Compound & Space group & Theory & Remark & Calculated E$_g$ [eV] \\
\hline
monoclinic PbSn$_2$Ca$_3$S$_6$ & C2/m, no. 12 & GW (G0W0@r²SCAN) & doubtful: the gap is so narrow that the bands may be crossed or inverted & 0.14 \\